{"compound": "hydroxylated α-Al2O3(0001) surface with 5.1 terminal and 5.1 bridging OH groups per nm²", "system": "surface O atom (bonded to 3 Al; accepting an H bond from O; 2.3 Å below the adsorbate-free surface's top heavy atom) beside intact adsorbed EtOH, coverage 0.73 per nm²", "method": "r²SCAN ΔSCF on r²SCAN+rVV10 geometries", "remark": "a bond of the surface opens", "BE(O 1s) relative to E_vac of the surface prior to adsorption (single-line experimental calibration) [eV]": 536.42, "XPS chemical shift of O 1s from the substrate component [eV]": -0.11, "initial-state contribution to the substrate-referenced oxygen 1s binding-energy shift [eV]": -0.27, "final-state contribution to the O 1s core-level shift relative to the substrate peak [eV]": 0.16}
{"compound": "α-cristobalite SiO2(101) with 4.9 single silanols per nm²", "system": "O atom (in a molecule with no bond to the surface; bonded to C and Ni; one of 4 alike) of intact adsorbed Ni(acac)2, coverage 0.61 per nm²", "method": "HSE06 ΔSCF on r²SCAN+rVV10 geometries", "remark": "its lab check passed, but had no case like this", "BE(O 1s) relative to E_vac of the surface prior to adsorption (single-line experimental calibration) [eV]": 537.88, "XPS chemical shift of O 1s from the substrate component [eV]": -0.07}
{"compound": "hydroxylated monoclinic HfO2(001), with 7.6 bridging OH per nm²", "system": "surface O atom (bonded to H and 2 Hf, and to Mg of the adsorbate; 0.2 Å above the adsorbate-free surface's top heavy atom) beside the adsorbed product of the step O-H* + MgCp2 → O-Mg(C5H5)* + CpH, coverage 0.95 per nm²", "method": "r²SCAN ΔSCF on r²SCAN+rVV10 geometries", "remark": "its lab check passed, but had no case like this; the product may have lower forms", "BE(O 1s) relative to E_vac of the surface prior to adsorption (single-line experimental calibration) [eV]": 537.03, "XPS chemical shift of O 1s from the substrate component [eV]": 1.72, "initial-state contribution to the substrate-referenced oxygen 1s binding-energy shift [eV]": 0.57, "final-state contribution to the O 1s core-level shift relative to the substrate peak [eV]": 1.15}
{"compound": "hydroxylated anatase TiO2(001), with 4.7 terminal OH per nm²", "system": "surface O atom (bonded to Ti, and to Ti of the adsorbate; accepting an H bond from O; 0.1 Å above the adsorbate-free surface's top heavy atom) beside the adsorbed product of the step O-H* + Ti(NEtMe)4 → O-Ti(NEtMe)3* + HNEtMe, coverage 0.78 per nm²", "method": "HSE06 ΔSCF on r²SCAN+rVV10 geometries", "remark": "its lab check passed, but had no case like this; the real surface's full reconstruction is left out; the product may have lower forms", "BE(O 1s) relative to E_vac of the surface prior to adsorption (single-line experimental calibration) [eV]": 535.62, "XPS chemical shift of O 1s from the substrate component [eV]": -0.13}
{"compound": "hydroxyl-covered hexagonal La2O3(0001) bearing 10.0 OH groups per square nanometer", "system": "O atom (in C5H7O2; bonded to C, and to La of the surface) of reacted acetylacetone (enol) (split into C5H7O2 (on La) and H (on O)), coverage 0.83 per nm²", "method": "HSE06 ΔSCF on r²SCAN+rVV10 geometries", "remark": "its lab check passed, but had no case like this; one of several forms of this termination; the surface is metastable, as it has a lower form; other products may be lower; a little less sure, as it converged slowly", "BE(O 1s) relative to E_vac of the surface prior to adsorption (single-line experimental calibration) [eV]": 535.04}
{"compound": "Si0.5Ge0.5(100)-2×1 with 1 ML of Cl (one on every dimer atom)", "system": "O atom (in Cl2MoO2; bonded to Mo, and to Si of the surface) of reacted MoO2Cl2 (turned into Cl3MoO2 (with Cl from the slab, on Si)), coverage 0.82 per nm²", "method": "HSE06 ΔSCF on r²SCAN+rVV10 geometries", "remark": "its lab check passed, but had no case like this; one random arrangement of the alloy; other products may be lower; less sure, as electrons probably drifted into a level that the hole pulls down", "BE(O 1s) relative to E_vac of the surface prior to adsorption (single-line experimental calibration) [eV]": 536.84}
{"compound": "Pd(111) (clean surface)", "system": "O atom (bonded to Ru, and to Pd of the surface; one of 3 alike) of intact adsorbed RuO4, coverage 0.95 per nm²", "method": "PBEsol ΔSCF on r²SCAN+rVV10 geometries", "remark": "its lab check passed, but had no case like this", "BE(O 1s) relative to the Fermi edge with single-line experimental calibration [eV]": 529.87}
{"compound": "fluorinated wurtzite ZnO(0001), with 5.6 bridging F per nm²", "system": "O atom (in C2H3O2; bonded to C, and to Zn of the surface; one of 2 alike) of reacted acetic acid (split into C2H3O2 (on Zn) and H (on F)), coverage 0.92 per nm²", "method": "r²SCAN ΔSCF on r²SCAN+rVV10 geometries", "remark": "its lab check passed, but had no case like this; the slab has an unscreened polarization field; the slab's own field lowers the top's lines by roughly 0.2 eV against the substrate's; other products may be lower", "BE(O 1s) relative to E_vac of the surface prior to adsorption (single-line experimental calibration) [eV]": 537.21, "XPS chemical shift of O 1s from the substrate component [eV]": 1.26, "initial-state contribution to the substrate-referenced oxygen 1s binding-energy shift [eV]": 0.13}
{"compound": "clean In0.5Ga0.5As(110) surface", "system": "O atom (in O2; bonded to O, and to As of the surface) of reacted O3 (split into O2 (on As and Ga) and O (on As and Ga)), coverage 0.69 per nm²", "method": "r²SCAN ΔSCF on r²SCAN+rVV10 geometries", "remark": "its lab check passed, but had no case like this; the alloy is an ordered stand-in; other products may be lower; less sure, as electrons probably drifted into a level that the hole pulls down", "BE(O 1s) relative to E_vac of the surface prior to adsorption (single-line experimental calibration) [eV]": 536.55}
{"compound": "Cu(100) (clean surface)", "system": "O atom (in OH; bonded to H, and to 4 Cu of the surface) of the adsorbed product of the step H2O → OH* + H* (H2O dissociates at a bond to H), coverage 0.99 per nm²", "method": "RPBE ΔSCF on r²SCAN+rVV10 geometries", "remark": "the product may have lower forms", "BE(O 1s) relative to the Fermi edge with single-line experimental calibration [eV]": 531.39}
{"compound": "W(110)-(2×1) with 0.5 ML of O in threefold hollow sites", "system": "O atom (in C5MoO5; bonded to C; one of 5 alike) of reacted Mo(CO)6 (split into C5MoO5 (on O) and CO (on W)), coverage 0.88 per nm²", "method": "PBEsol ΔSCF on r²SCAN+rVV10 geometries", "remark": "its lab check passed, but had no case like this; other products may be lower", "BE(O 1s) relative to the Fermi edge with single-line experimental calibration [eV]": 532.51}
{"compound": "pristine monoclinic ZrO2(-111)", "system": "O atom (bonded to O, and to 2 Zr of the surface) of intact adsorbed O3, coverage 0.75 per nm²", "method": "PBEsol ΔSCF on r²SCAN+rVV10 geometries", "remark": "its lab check passed, but had no case like this; less sure, as electrons probably drifted into a level that the hole pulls down", "BE(O 1s) relative to E_vac of the surface prior to adsorption (single-line experimental calibration) [eV]": 537.00, "XPS chemical shift of O 1s from the substrate component [eV]": 1.66}
{"compound": "hydroxylated β-Ga2O3(010) at a terminal OH coverage of 5.8 nm⁻² and a bridging OH coverage of 5.8 nm⁻²", "system": "surface O atom (bonded to H and Ga, and to Al of the adsorbate; 0.1 Å below the adsorbate-free surface's top heavy atom; one of 2 alike) beside the adsorbed product of the step O-H* + AlMe3 → O-AlMe2* + CH4, coverage 0.73 per nm²", "method": "r²SCAN ΔSCF on r²SCAN+rVV10 geometries", "remark": "its lab check passed, but had no case like this; the product may have lower forms", "BE(O 1s) relative to E_vac of the surface prior to adsorption (single-line experimental calibration) [eV]": 536.76, "XPS chemical shift of O 1s from the substrate component [eV]": 1.02, "initial-state contribution to the substrate-referenced oxygen 1s binding-energy shift [eV]": -0.05, "final-state contribution to the O 1s core-level shift relative to the substrate peak [eV]": 1.07}
{"compound": "amorphous Si3N4 (F: 4.3 nm⁻², NH: 4.3 nm⁻²)", "system": "O atom (in C2H3O2; bonded to C; accepting an H bond from N) of reacted acetic acid (split into C2H3O2 (on Si) and H (on N)), coverage 0.86 per nm²", "method": "HSE06 ΔSCF on r²SCAN+rVV10 geometries", "remark": "its lab check passed, but had no case like this; one small patch, and a learned potential made the glass; the surface is metastable, as it has a lower form; other products may be lower", "BE(O 1s) relative to E_vac of the surface prior to adsorption (single-line experimental calibration) [eV]": 537.07}
{"compound": "Ir(111) (clean surface)", "system": "O atom (in C3NiO3; bonded to C; O-C 1.14 Å) of the adsorbed product of the step Ni(CO)4 → Ni(CO)3* + CO*, coverage 0.98 per nm²", "method": "r²SCAN ΔSCF on r²SCAN+rVV10 geometries", "remark": "its lab check passed, but had no case like this; the product may have lower forms; a charge-transfer final state, so the main line may lie higher", "BE(O 1s) relative to the Fermi edge with single-line experimental calibration [eV]": 532.50}
{"compound": "amorphous InGaZnO4 with a surface OH density of 6.9 nm⁻²", "system": "surface O atom (bonded to H and In; accepting an H bond from O, donating an H bond to O; level with the adsorbate-free surface's top heavy atom) beside the adsorbed product of the step O-Si(OEt)3* + H2O → O-Si(OH)(OEt)2* + EtOH (earlier: Si(OEt)4 binds at O-H and loses OEt as EtOH), coverage 0.86 per nm²", "method": "PBEsol ΔSCF on r²SCAN+rVV10 geometries", "remark": "its lab check passed, but had no case like this; one small patch, and a learned potential made the glass; the surface is metastable, as it has a lower form; the product may have lower forms", "BE(O 1s) relative to E_vac of the surface prior to adsorption (single-line experimental calibration) [eV]": 535.43, "XPS chemical shift of O 1s from the substrate component [eV]": 0.78}
{"compound": "hydroxylated bixbyite In2O3(111) surface with 3.4 bridging OH groups per nm²", "system": "surface O atom (bonded to In, and to Ti of the adsorbate; 0.6 Å above the adsorbate-free surface's top heavy atom) beside the adsorbed product of the step O-H* + Ti(OiPr)4 → O-Ti(OiPr)3* + iPrOH, coverage 0.56 per nm²", "method": "r²SCAN ΔSCF on r²SCAN+rVV10 geometries", "remark": "its lab check passed, but had no case like this; the product may have lower forms", "BE(O 1s) relative to E_vac of the surface prior to adsorption (single-line experimental calibration) [eV]": 534.46, "XPS chemical shift of O 1s from the substrate component [eV]": 0.59, "initial-state contribution to the substrate-referenced oxygen 1s binding-energy shift [eV]": 0.31, "final-state contribution to the O 1s core-level shift relative to the substrate peak [eV]": 0.28}
{"compound": "Mo(110)-(2×1) with 0.5 ML of O in threefold hollow sites", "system": "O atom (in C4H10O3P; bonded to P, and to Mo of the surface; accepting an H bond from O) of reacted BuPO3H2 (split into C4H10O3P (on Mo) and H (on O)), coverage 0.55 per nm²", "method": "RPBE ΔSCF on r²SCAN+rVV10 geometries", "remark": "its lab check passed, but had no case like this; other products may be lower", "BE(O 1s) relative to the Fermi edge with single-line experimental calibration [eV]": 531.48}
{"compound": "slab of orthorhombic Hf0.5Zr0.5O2 between the (001) faces of two tungsten electrodes, with a further 6.0 O atoms per square nanometre", "system": "O atom (bonded to 2 W at 2.19 to 2.20 Å and 2 Hf at 2.23 to 2.25 Å; 2.6 Å from the defect's centre; 1.6 Å into the orthorhombic Hf0.5Zr0.5O2 from the electrode's outer plane that the polarization points away from) at an O vacancy (1.4 Å outside the electrode's outer plane that the polarization points away from) in a stack", "method": "r²SCAN ΔSCF", "remark": "atoms' shifts narrowly missed their lab check; one small model of the interface; the stack has a lower, rebuilt form; atoms move off their sites; the defect has rebonded away from its first site; the oxide's binding energies are probably too high", "O 1s XPS peak position in binding energy (E_F = 0, calibrated to one measured peak) [eV]": 530.40}
{"compound": "clean TiN(100) surface", "system": "O atom (bonded to S, and to Ti of the surface) of intact adsorbed SOCl2, coverage 0.86 per nm²", "method": "r²SCAN ΔSCF on r²SCAN+rVV10 geometries", "remark": "its lab check passed, but had no case like this; partly dissociated, with a bond stretched by over 18%; at best metastable, as a reacted form is lower", "BE(O 1s) relative to the Fermi edge with single-line experimental calibration [eV]": 531.22}
{"compound": "amorphous Ta2O5 with a surface OH density of 4.7 nm⁻²", "system": "surface O atom (bonded to 2 Ta, and to Zr of the adsorbate; 2.6 Å below the adsorbate-free surface's top heavy atom) beside the adsorbed product of the step O-Zr(NMe2)3* + H2O → O-Zr(NMe2)2(OH)* + HNMe2 (earlier: Zr(NMe2)4 binds at O-H and loses NMe2 as HNMe2), coverage 0.79 per nm²", "method": "HSE06 ΔSCF on r²SCAN+rVV10 geometries", "remark": "its lab check passed, but had no case like this; one small patch, and a learned potential made the glass; the surface is metastable, as it has a lower form; one NMe2 had taken a further hydrogen beforehand, which the equation doesn't show; the product may have lower forms", "BE(O 1s) relative to E_vac of the surface prior to adsorption (single-line experimental calibration) [eV]": 535.68, "XPS chemical shift of O 1s from the substrate component [eV]": 0.36}
{"compound": "clean Si-Co-Si trilayer-terminated CoSi2(111)", "system": "O atom (in Cl2MoO; bonded to Mo, and to Si and Co of the surface) of reacted MoOCl4 (split into Cl2MoO (on Co and Si), Cl (on Si) and Cl (on Co and Si)), coverage 0.91 per nm²", "method": "r²SCAN ΔSCF on r²SCAN+rVV10 geometries", "remark": "its lab check passed, but had no case like this; other products may be lower", "BE(O 1s) relative to the Fermi edge with single-line experimental calibration [eV]": 530.50}